Formula & Space group & Case & Functional & Remark & Result \\
\hline
aqueous-phase reaction of HF2⁻ and NH4⁺ with the silicon cluster model SiH2(OH)-SiH3 that breaks the Si–Si bond & - & reactants plus 3 explicit H2O, preformed etchant complex conc. 1 M, associative mechanism, alt. to lowest path found & DLPNO-CCSD(T)/CBS//B3LYP-D4 plus ωB97M-V/SMD solvation & this method missed its lab check & Gibbs free energy barrier at 25 °C (largest rise from the reactants or any preceding minimum) 80.8 kJ/mol \\
the transition state for diffusion of B into the Mo(111) surface & - & 1.9 B atoms/nm², between its most stable site on the surface and that up to 2.15 Å deep & rev-vdW-DF2 & a whole plane shifted sideways, so it may depend on the slab's size & largest atomic displacement in the host lattice 0.62 Å; host strain energy E_strain 2.65 eV \\
β-Si3N4(0001) with 6.0 NH2/nm² and 6.0 NH/nm² & - & band of the antisymmetric C-H stretch of CH3 bonded to N (mixed with the antisymmetric C-H stretch of CH3 bonded to C; the higher in wavenumber of 2 such; 2 modes per cell) at the reacting site after the step N-H* + Mo(NtBu)2(NMe2)2 → N-Mo(NtBu)2(NMe2)* + HNMe2, 1.5 nm² per periodic cell & r2SCAN+rVV10 & the product may have lower forms & mean length of the bonds involved in the stretch 1.093 Å; Cartesian harmonic force constant k coupling the two atoms along their bond 29.7 eV/Å²; participation of the named motion in the band 77 % \\
reaction Rh(acac)3* → Rh(acac)2* + acac* on Rh(111) precovered with 1.3 acac per nm² & - & 1.57 nm² cell, acac: acetylacetonate & harmonic transition-state theory on rev-vdW-DF2 & this method missed its lab check on clean surfaces' barriers; any barrier to entering the layer is left out; DFT didn't follow the whole path; may be too fast, as any rise to the separated fragments isn't counted; further bonds break past the saddle & base-10 logarithm of the reaction probability per incident gas molecule at 300 °C, if not blocked by the layer -9.2 \\
orthorhombic TiSi & Pnma & solute V atoms, element-rich limits at μ_i = μ_i(pure element) or where a vacancy formation energy reaches zero, other compounds neglected & PBEsol on r2SCAN geometries & not checked against measurements & activation energy for interstitial diffusion at equilibrium under Ti-rich conditions, referenced to the most stable site 4.04 eV; activation energy for interstitial diffusion at equilibrium under Si-rich conditions, referenced to the most stable site 5.74 eV \\
SnS-type PbSnSeTe monolayer with Sn and Se on top and Pb and Te on the bottom & - & diagonally displaced polar state, full cell relaxation & r2SCAN+rVV10 & not checked against measurements & total energy with respect to the polar structure 23.05 meV per 4-atom cell \\
C substituting for Si, plus added H, near the SiO2/Si(001) interface in structural model 3 & - & 3.6 Å on the silicon side of interface no. 1 & HSE06 & one site in one model; one charge is only metastable; this method missed its lab check & thermodynamic transition level ε(+1/0) relative to the Si valence band maximum -0.02 eV \\
pristine Ru(0001) & - & band of the bend of CH bonded to two C and Ru (the 6th highest in wavenumber of 7 such; 3 modes per cell) at the reacting site after the step C5H5* → C5H4* + H* (earlier: Cp is adsorbed alone), 1.0 nm² per periodic cell & r2SCAN+rVV10 & such values missed their lab check in r2SCAN+rVV10; the product may have lower forms & harmonic band position averaged over modes with intensities as weights 757 cm⁻¹; harmonic frequency of the deuterated isotopologue (D replacing H) 625 cm⁻¹ \\
third transition state in the aqueous cleavage of the Si-N bond of Si(NHSiH3)(NH2)2-NHSiH3 (a cluster model of silicon nitride) by HF with HCl & - & 3 further explicit waters, etchant at 1 mol/L, its parts already together, associative path; at this point: 2 H transfers & B3LYP-D4/C-PCM & - & silicon–nitrogen separation along the bond to the leaving group 1.887 Å; imaginary frequency magnitude 1265 cm⁻¹ \\
α-cristobalite SiO2(101) with 4.9 single silanols per nm² & - & band of the torsion of OH bonded to Si (mixed with the bend of OH bonded to Al; the lower in wavenumber of 2 such; one mode per cell) at the reacting site after the step Al-O-H* + Hf(NMe2)4 → Al-O-Hf(NMe2)3* + HNMe2 (earlier: AlMe3 monomer binds at O-H and loses Me as CH4, then H2O replaces the grafted group's Me with OH, releasing CH4 (twice)), 1.6 nm² cell & r2SCAN+rVV10 & such values missed their lab check in r2SCAN+rVV10; the product may have lower forms & ν̃_harm 936 cm⁻¹ \\
bare hexagonal La2O3(0001) & - & ordered monolayer of the sulfonic acid C4H10O3S (R-SO3H → RSO3* + H*, R = butyl, H* on a surface anion), 4.99 molecules per nm², 2 per cell & rev-vdW-DF2 & includes a rearrangement of the surface & number of gauche torsions along the tails, N_g 0 per cell; mean molecule–substrate bond count 4 per molecule; mean O_ads–La_surf bond length 2.74 Å \\
H interstitial near the o-Hf0.5Zr0.5O2(100)/a-SiO2 interface & - & 6.4 Å into the amorphous SiO2 from interface 1, bonded to 1 O at charge +1, bonded to 1 Si at charge -1, Fermi level at the VBM of orthorhombic Hf0.5Zr0.5O2, against H2 molecules & r2SCAN & one site in one model; the H stays a proton, with its electrons on the stack's own atoms; not checked against measurements & formation energy of the defect with charge q = 0 2.20 eV \\